First-principles data

cyclo[C(CHC)CHCHCHCH] adsorbed on Rh(111) precovered with 4.0 CO per nm², 1.01 nm² cell / rev-vdW-DF2 / shortest interfacial C–Rh bond, adsorbate C to surface Rh: 1.95 angstrom / longest intra-adsorbate C-C bond length: 1.49 angstrom